Calculated properties

[PET-OMat-S (machine-learned potential)] KLaSn2Se6 in P4/mmm, no. 123: elastic stiffness constant C44 = 8.11 GPa